Calculated properties

crystal & space group & system & functional & result \\
\hline
δ-lithium aluminium oxide(110) surface & - & 5.5 Å film & LAK & ionization energy 6.29 eV \\
PtTe2 & - & sheet & HSE06 hybrid DFT & lattice constant a 3.968 Å; height between the outermost atoms 2.764 Å \\
rhombohedral BeCd$_{2}$ZnS$_{4}$(11$\bar{2}$0) surface & R3m, #160 & 3.8 Å film & vdW-DF2 & calculated smallest direct gap 2.412 eV \\
monoclinic InGaAsSb & Cm, #8 & - & r2SCAN meta-GGA & calculated gap between filled and empty levels 0.000 eV \\